Simulation summary

| crystal | space group | system | functional | remark | result |
|---|---|---|---|---|---|
| a-InGaZnO (In:Ga:Zn = 3:1:2) | - | O atom (bonded to 2 In, 1 Ga and 1 Zn; 3.07 Å from the defect) at an O vacancy with one H 2.1 Å away (charge -1; as H on metal; the missing O was bonded to 3 In; the metals nearest to the vacant site are In at 1.8 Å, In at 2.1 Å, In at 2.5 Å, In at 3.7 Å and In at 3.7 Å) | HSE06 on r2SCAN geometries | such values missed their lab check; a learned potential made the glass; the structure isn't a minimum in HSE06; it may ionize in a larger cell; metals trap two of the electrons, and in HSE06 such forms are almost never as stable as charge +1 | ¹⁷O QCC (C_Q) -3.76 MHz |
| monoclinic ZrO2 | P21/c | Ti on Zr's site next to interstitial O, charge -1, spin 1/2, about C1 symmetry, nucleus: Zr with 8 O at 2.07 to 2.36 Å, 2.2 Å from the atom with the most spin | DD-PBE0 on HSE06 geometries | this charge is never the stable one | CQ(⁹¹Zr) 18.3 MHz; local spin population from Voronoi analysis -0.013 electrons |
| parallel bilayer of GaSe-type AlSe on GaSe in AbbA BccB stacking | - | stacking listed bottom to top, anions in uppercase, layers strained to a common in-plane lattice constant | HSE06 on r2SCAN+rVV10 geometries | not checked against measurements | calculated electronic band gap 2.3 eV |
| cubic aluminium phosphide (AlP) | No. 216 | (100) surface plane, slab thickness 19.2 Å, surface cell 1×1, ions relaxed, plane spacing d = 1.37 Å at the cut, as-cut terminations Al and P, P side, Al atom at depth 1.28 Å (outermost atom at 0) | r²SCAN | may depend on the slab's thickness | outward relaxation relative to the bulk-terminated position 0.01 Å; displacement parallel to the surface from the ideal bulk site 0.01 Å; QTAIM atomic charge 2.10 e; nearest Al–P separation 2.347 Å; magnetic moment on the atom 0.01 μB |
| monoclinic BiSbTe3 | No. 10 | Co_Sb defect, alloy with an ordered atomic arrangement | HSE06 | this charge state isn't settled | nearest-neighbor Co-Te distance (charge state -1) 2.78 Å; Co off-site displacement, q = -1 0.08 Å |
| cubic wolfram (W) | No. 229 | Bi_W defect | PBEsol on r2SCAN geometries | not checked against measurements | Bi defect formation energy (reference: elemental bulk Bi) 3.63 eV |
| (CH3)2NNH2* → N(CH3)2* + NH2* on C6H6/Mo(110) (C6H6 precoverage = 1.7 nm⁻²) | - | 1.75 nm² surface supercell | harmonic transition-state theory on r2SCAN+rVV10//rev-vdW-DF2 | the same calculation in rev-vdW-DF2 missed its lab check on clean surfaces' barriers; any barrier to entering the layer is left out; may be too fast, as any rise to the separated fragments isn't counted | log10 of the reactive sticking probability at 300 °C, assuming no blocking by the layer 0.0 |
| ZrO2 in the antipolar Pbca structure, dual-substituted on the cation sublattice with 6.25% Si and 6.25% Sn | - | 0 GPa, Zr28Si2Sn2O64 quasirandom supercell, single configuration | GGA-PBEsol | not checked against measurements; the monoclinic phase is strongly distorted; a more distorted form of the stress-free monoclinic phase is lower | relative energy with respect to the monoclinic phase 61.5 meV per formula unit |
| beta-gallia | No. 12 | Li_Ga-V_O complex, charge +1, spin 1/2, on the Ga site with 4 O at a mean 1.84 Å and the O site with 3 Ga at a mean 1.91 Å, about C1 symmetry, nucleus: Ga with 4 O at 1.83 to 1.86 Å, 3.34 Å from the atom with the most spin | r2SCAN on HSE06 geometries | the isotropic part lacks core polarization; in a test radical the isotropic part was over 25% off the all-electron value | ⁶⁹Ga isotropic hyperfine coupling -23.0 MHz; b(⁶⁹Ga) (axial hf term, A∥ = a + 2b) 0.61 MHz |
| amorphous HfF4 model | - | reaction Hf(OCH3)3* + F* → Hf vacancy + HfF(OCH3)3(g) at a top Hf atom (originally bonded to 6 F), surface unit cell of 1.39 nm² | RPBE//r2SCAN+rVV10 | not checked against measurements; one site of one small amorphous model | E_des(etch product) 1.02 eV |
| amorphous InGaZnO4 | - | one Ar atom, at one cell's bottleneck, in a ring of 3 Ga, 1 In, 1 Zn and 5 O atoms, centred 1.09 Å from the nearest atom of the undisturbed glass, closest contact Ar to O 2.53 Å | r2SCAN+rVV10 | a learned potential made the glass; bonds of the glass change; a lower path may be missing; the top is approximate, as no saddle converged | jump distance 3.8 Å; maximum net host-atom displacement Δr_max for the jump 2.0 Å; diffusion barrier of that individual hop from its less stable site, with coarser settings 0.94 eV; single-jump Ea from the more stable side (coarser settings) 2.12 eV |
| Ir(111), with a quarter layer of O in fcc hollows (2×2) | - | Si atom (bonded to 2 C and 2 Cl) of intact adsorbed SiMe2Cl2, coverage 0.98 per nm² | r2SCAN ΔSCF on r2SCAN+rVV10 geometries | its lab check passed, but had no case like this; at best metastable, as a reacted form is lower | binding energy of the Si 2p3/2 photoemission line (zero at the Fermi level, calibrated using one measured line) 101.67 eV |